Computed values

LAK gives an O vacancy in a stack of amorphous HfO2 sandwiched between Ti3AlC(001) electrodes (in amorphous HfO2, 5.3 Å from the outermost electrode layer at interface 2, site with 4 Hf nearest neighbours, areal density 7.2×10¹³ cm⁻²) (remark: one site in one model) a charge state adopted at the electrode's Fermi energy of 0.00 e and a number of electrons transferred from the defect to the electrode (Bader) of 0.01.
r²SCAN+rVV10//rev-vdW-DF2 gives the reaction CNH2* → NH2* + C* on Ru(0001) (remark: not checked against measurements) a reaction energy at infinite separation of the adsorbed species of -0.18 eV.
ωB97M-V without VV10//ωB97X-D3(BJ) gives gaseous YCl2(NHMe) (name: dichloro(methylamido)yttrium) a magnitude of the dipole moment of 2.84 D.
r²SCAN-D4//ωB97X-D3(BJ) gives H⁻ production by DEA to gas-phase CH2OH with HCHO as the neutral fragment (parent molecule: hydroxymethyl radical) (remark: not checked against measurements) a thermodynamic threshold energy at 0 K of 0.74 eV.